First-principles data

h-BN (P6₃/mmc, No. 194), interstitial H, at the measured lattice, charge 0, spin 1/2, about C3v symmetry, nucleus: B with 3 N at 1.44 to 1.45 Å, 2.43 Å from the atom with the most spin, mean of 3 alike
functional: HSE
remark: this charge is never the stable one; in a test radical the isotropic part was over 25% off the all-electron value
isotropic ¹¹B hyperfine coupling a: -1.26 MHz
axial ¹¹B hyperfine coupling b (A∥ = a + 2b): 1.12 MHz

4H-SiC, vacancy–B complex (V(C)–B(Si)), 4H polytype, charge 0, spin 1/2, on the hexagonal site of C and the quasi-cubic site of Si, about Cs symmetry, nucleus: B with 3 C at 1.63 to 1.64 Å, part of the defect, 3.54 Å from the atom with the most spin
functional: r²SCAN on HSE06 geometries
remark: in a test radical the isotropic part was over 25% off the all-electron value
isotropic ¹¹B hyperfine coupling a: -0.48 MHz
axial ¹¹B hyperfine coupling b (A∥ = a + 2b): 0.47 MHz

beta-Si₃N₄ (P6₃/m, No. 176), O–B complex (O(N)–B(Si)), charge -1, spin 1/2, on the N site with 3 Si at a mean 1.74 Å, about C1 symmetry, nucleus: B with 3 N at 1.52 to 1.55 Å and 1 Si at 2.27 Å, part of the defect and with the most spin
functional: PBEsol on HSE06 geometries
remark: this charge is never the stable one
isotropic ¹¹B hyperfine coupling a: 58.5 MHz
axial ¹¹B hyperfine coupling b (A∥ = a + 2b): 33.5 MHz
quadrupole coupling eQVzz/h of ¹¹B: 0.17 MHz
net spin on the atom (in its Voronoi cell): 0.443 electrons

zinc-blende SiGe (F-43m), B on Si's site next to a vacancy of Si, an ordered alloy, charge -1, spin 1, about Cs symmetry, nucleus: B with 4 Ge at 2.08 to 2.19 Å, part of the defect, 5.89 Å from the atom with the most spin
functional: HSE
remark: in a test radical the isotropic part was over 25% off the all-electron value
isotropic ¹¹B hyperfine coupling a: 0.47 MHz
axial ¹¹B hyperfine coupling b (A∥ = a + 2b): 0.33 MHz

diamond cubic Si (Fd-3m), B on Si's site next to interstitial Fe, charge +1, spin 2, about Cs symmetry, nucleus: B with 4 Si at 2.10 to 2.17 Å and 1 Fe at 2.17 Å, part of the defect, 2.17 Å from the atom with the most spin
functional: DD-PBE0 on HSE06 geometries
isotropic ¹¹B hyperfine coupling a: -4.13 MHz
axial ¹¹B hyperfine coupling b (A∥ = a + 2b): 0.49 MHz
quadrupole coupling eQVzz/h of ¹¹B: -0.60 MHz
net spin on the atom (in its Voronoi cell): 0.080 electrons

C (Fd-3m), B on C's site next to a vacancy of C, charge 0, spin 1/2, about Cs symmetry, nucleus: B with 3 C at 1.55 Å, part of the defect, 2.69 Å from the atom with the most spin
functional: HSE
remark: may be spin-contaminated; in a test radical the isotropic part was over 25% off the all-electron value
isotropic ¹¹B hyperfine coupling a: -3.80 MHz
axial ¹¹B hyperfine coupling b (A∥ = a + 2b): -0.79 MHz

alpha-quartz SiO2 (P3221), interstitial B, charge +2, spin 1/2, about C1 symmetry, nucleus: B with 3 O at 1.48 to 1.54 Å and 1 Si at 2.33 Å, part of the defect and with the most spin
functional: DD-PBE0 on HSE06 geometries
remark: this charge is never the stable one
isotropic ¹¹B hyperfine coupling a: 671 MHz
axial ¹¹B hyperfine coupling b (A∥ = a + 2b): 42.7 MHz
quadrupole coupling eQVzz/h of ¹¹B: -1.98 MHz
net spin on the atom (in its Voronoi cell): 0.739 electrons

sinoite (Si₂N₂O), B at the Si position, charge 0, spin 1/2, about C1 symmetry, nucleus: B with 1 O at 1.45 Å and 3 N at 1.56 to 1.70 Å, part of the defect, 1.7 Å from the atom with the most spin
functional: PBEsol on HSE06 geometries
isotropic ¹¹B hyperfine coupling a: -9.26 MHz
axial ¹¹B hyperfine coupling b (A∥ = a + 2b): 0.95 MHz
quadrupole coupling eQVzz/h of ¹¹B: 0.93 MHz
net spin on the atom (in its Voronoi cell): -0.010 electrons

monoclinic HfO₂, interstitial B, charge 0, spin 1/2, about C1 symmetry, nucleus: B with 2 O at 1.48 to 1.50 Å and 3 Hf at 2.36 to 2.74 Å, part of the defect and with the most spin
functional: PBEsol on HSE06 geometries
remark: this charge is never the stable one
isotropic ¹¹B hyperfine coupling a: 82.2 MHz
axial ¹¹B hyperfine coupling b (A∥ = a + 2b): 23.8 MHz
quadrupole coupling eQVzz/h of ¹¹B: -2.05 MHz
net spin on the atom (in its Voronoi cell): 0.371 electrons